Task: estimate the r²SCAN result for a neutral Al-on-Mn antisite defect (AlMn) in C38-type manganese aluminum germanide (24-atom supercell).
Answer: electronic density of states near the Fermi level (within about 0.4 eV) 0.325 states/eV per atom, spin polarisation near the Fermi level 18.14 %, total magnetization of the cell 16.23 μ_B and largest atomic spin magnetic moment 2.590 μ_B

Q: What does MACE-MPA-0+D3(BJ) (machine-learned potential) give for H4MgZnO4 (C2/m, no. 12)?
A: The atomic volume is 8.1 Å^3/atom.

Q: What does PBE give for a (010)-oriented surface of Sb4SeTe5 (C2/m, no. 12) (8.5 Å thick)?
A: The E_vac − E_CBM is 3.91 eV.

Q: What does PET-OMat-S (machine-learned potential) give for MoWN2 (P3m1, no. 156)?
A: The C44 is 208.5 GPa.